Task: estimate the r2SCAN with HSE06's shift result for amorphous Ge24Se39Te37 (remark: a learned potential made the glass; this method failed a lab check: Tauc gap, between like materials).
Answer: calculated optical band gap E_g from the Tauc plot 1.07 eV

Q: What does r2SCAN with HSE06's shift give for amorphous Ti0.7Nb0.3O2.15 (remark: a learned potential made the glass)?
A: The calculated optical band gap E_g from the Tauc plot is 4.13 eV and the index of refraction at 633 nm is 2.312.

Task: estimate the r2SCAN with HSE06's shift result for amorphous Ge25Se48Te27 (remark: a learned potential made the glass; this method failed a lab check: Tauc gap, between like materials).
Answer: calculated optical band gap E_g from the Tauc plot 1.22 eV

Task: estimate the r2SCAN with HSE06's shift result for amorphous Zr36La26Si26Ti12 oxide (remark: a learned potential made the glass).
Answer: calculated optical band gap E_g from the Tauc plot 4.82 eV and index of refraction at 633 nm 1.990

Task: estimate the r2SCAN with HSE06's shift result for amorphous Sb19Ge16Se43Te22 (remark: a learned potential made the glass; this method failed a lab check: Tauc gap, between like materials).
Answer: calculated optical band gap E_g from the Tauc plot 1.17 eV

Task: estimate the r2SCAN with HSE06's shift result for amorphous Al0.55Si0.45O1.725 (remark: a learned potential made the glass).
Answer: calculated optical band gap E_g from the Tauc plot 6.20 eV and index of refraction at 633 nm 1.585

Q: What does r2SCAN with HSE06's shift give for amorphous Si57Al24Zr19 oxynitride with 49% N (remark: a learned potential made the glass)?
A: The calculated optical band gap E_g from the Tauc plot is 3.74 eV and the index of refraction at 633 nm is 1.969.

Task: estimate the r2SCAN with HSE06's shift result for amorphous La41Si25Ti25Zr9 oxide (remark: a learned potential made the glass).
Answer: calculated optical band gap E_g from the Tauc plot 4.76 eV and index of refraction at 633 nm 2.000